DFT results

Q: What does r2SCAN meta-GGA give for AlPt₇Ca₂P₃ [I4̄m2]?
A: The shear modulus is 56.6 GPa, the elastic modulus is 153 GPa, the Poisson's ratio (μ) is 0.35, the crystal density is 12 g/cm^3, the bulk modulus is 167 GPa and the universal elastic anisotropy (AU) is 0.07.

Q: What does r2SCAN meta-GGA give for ScHfAl4 [F-43m]?
A: The shear modulus is 96.7 GPa, the elastic modulus is 225 GPa, the Poisson's ratio (μ) is 0.16, the crystal density is 5.25 g/cm^3, the bulk modulus is 112 GPa and the universal elastic anisotropy (AU) is 0.02.

Q: What does r2SCAN meta-GGA give for ErNaCs₂F₆ double perovskite?
A: The shear modulus is 21.3 GPa, the elastic modulus is 54.0 GPa, the Poisson's ratio (μ) is 0.27, the crystal density is 5.22 g/cm^3, the bulk modulus is 38.8 GPa and the universal elastic anisotropy (AU) is 0.02.

Q: What does r2SCAN meta-GGA give for Zr5In4Al [P4/mmm]?
A: The shear modulus is 56.9 GPa, the elastic modulus is 144 GPa, the Poisson's ratio (μ) is 0.26, the crystal density is 7.31 g/cm^3, the bulk modulus is 102 GPa and the universal elastic anisotropy (AU) is 0.67.

Q: What does r2SCAN meta-GGA give for IrTa₂B₂ [P4/mbm]?
A: The shear modulus is 171 GPa, the elastic modulus is 435 GPa, the Poisson's ratio (μ) is 0.27, the crystal density is 16 g/cm^3, the bulk modulus is 313 GPa and the universal elastic anisotropy (AU) is 0.46.

Task: estimate the r2SCAN meta-GGA result for Ga₂BaGe₂O₈ [C2/c].
Answer: shear modulus 26.6 GPa, elastic modulus 71.3 GPa, Poisson's ratio (μ) 0.34, crystal density 4.44 g/cm^3, bulk modulus 73.2 GPa and universal elastic anisotropy (AU) 0.88

Q: What does r2SCAN meta-GGA give for Ru₃Er₂Ge₅ [Ibam]?
A: The shear modulus is 76.1 GPa, the elastic modulus is 196 GPa, the Poisson's ratio (μ) is 0.29, the crystal density is 9.62 g/cm^3, the bulk modulus is 151 GPa and the universal elastic anisotropy (AU) is 0.13.

In the lab, NpI3 (Cmcm) shows a density of 6.82 g/cm³ (orthorhombic).
Q: What does r²SCAN+rVV10 give for NpI3 [Cmcm]?
A: The shear modulus is 12.5 GPa, the elastic modulus is 31.3 GPa, the Poisson's ratio (μ) is 0.25, the crystal density is 6.79 g/cm^3, the bulk modulus is 18.8 GPa and the universal elastic anisotropy (AU) is 1.4.